{"formula": "(10-10) titanium surface", "sg": "P6/mmm, No. 191", "case": "5.1 Å film", "xc": "LDA", "mean nearest-neighbor separation [Å]": 2.730, "film thickness (nucleus to nucleus) [Å]": 3.184, "closest atom–atom distance [Å]": 2.730}
{"formula": "(0001) yttrium oxide surface", "sg": "R-3c, No. 167", "case": "10.0 Å film", "xc": "PBEsol", "mean nearest-neighbor separation [Å]": 2.157, "film thickness (nucleus to nucleus) [Å]": 8.555, "closest atom–atom distance [Å]": 2.055}
{"formula": "(110) Li2RhGa surface", "sg": "F-43m, No. 216", "case": "4.2 Å film", "xc": "PBEsol", "mean nearest-neighbor separation [Å]": 2.507, "film thickness (nucleus to nucleus) [Å]": 3.071, "closest atom–atom distance [Å]": 2.403}
{"formula": "Zr2SnPtS8", "sg": "C2/m, No. 12", "case": "freestanding sheet, 1 layer", "xc": "PBE+D3(BJ)", "mean nearest-neighbor separation [Å]": 2.473, "height difference Δz between the highest and lowest atoms [Å]": 3.014, "cell parameter a [Å]": 7.226, "lattice parameter b [Å]": 12.38}
{"formula": "Pb2SnSe2Te", "sg": "Imm2", "case": "(100) surface, 8.7 Å film", "xc": "PBEsol", "mean nearest-neighbor separation [Å]": 2.840, "film thickness (nucleus to nucleus) [Å]": 6.789, "closest atom–atom distance [Å]": 2.751}
{"formula": "(010) W2Co2BP surface", "sg": "Pmn2_1, No. 31", "case": "17.5 Å film", "xc": "PBEsol", "mean nearest-neighbor separation [Å]": 2.216, "film thickness (nucleus to nucleus) [Å]": 17.27, "closest atom–atom distance [Å]": 2.035}
{"formula": "(11-20) ordered Ga0.2Al0.8As surface", "sg": "R3m, No. 160", "case": "8.1 Å film", "xc": "PBE", "mean nearest-neighbor separation [Å]": 2.460, "film thickness (nucleus to nucleus) [Å]": 6.613, "closest atom–atom distance [Å]": 2.446}
{"formula": "W2MoS3Se3", "sg": "Cm, No. 8", "case": "freestanding sheet, 1 layer", "xc": "PBE+D3(BJ)", "mean nearest-neighbor separation [Å]": 2.448, "height difference Δz between the highest and lowest atoms [Å]": 3.434, "cell parameter a [Å]": 3.218, "lattice parameter b [Å]": 16.71}